Compound, Symmetry, System, Method, Remark, Result, experiment
BaSrBiCl, Cm, -, LAK, doubtful, electron effective mass 0.44 m₀, -
Ti₄GaGe₇, C2, "Vac_Ge× (site 2 of 5), 48-atom cell, from the pure elements", r²SCAN+SOC, doubtful: it includes the strain energy of another functional's geometry, ΔEf 0.91 eV, -
Mg₂LaZn₂(100) surface, I4/mmm, 4.3 Å film, DFT-r2SCAN, -, average DOS within approximately ±0.2 eV of the Fermi level 0.986 states/eV per atom, -
SrCuMnTe₃(010) surface, P2₁/m, 4.1 Å film, DFT-PBEsol, -, ionisation energy 4.86 eV, -
Ir₂ZnAl, -, "(110) film, about 13 Å thick", DFT-HSE06, -, theoretical energy band gap 0.00 eV, -
Nb₅W₂(100) surface, I4/mmm, 8.0 Å film, DFT-PBEsol, -, γ_surf 3.12 J/m², -
2H-TaS2, P63/mmc, "Zr substituting for Ta, 1 in 8", HSE06+D3(BJ), -, substitutional energy -0.87 eV, -
TiPd₂Sn(100) surface, I4/mmm, 4.3 Å film, rev-vdW-DF2, -, WF 4.39 eV, -
Ta2NiGe, P21/m, -, HISS+SOC, -, average DOS within approximately ±0.2 eV of the Fermi level 0.518 states/eV per atom, -
FePt₂Au, -, "(11-20) film, about 8 Å thick", DFT-HSE06, -, WF 4.70 eV, -
RhPd₄(10-11) surface, R-3m, 4.7 Å film, rev-vdW-DF2, doubtful: it includes the strain energy of another functional's geometry, γ_surf 2.06 J/m², -
Al2Se3, Imm2, "(110) surface, 14.5 Å film", HSE03, -, theoretical minimum vertical band gap 2.952 eV, "bulk Al2Se3 (defect wurtzite, P63mc): band gap 3.1 eV (300 K)"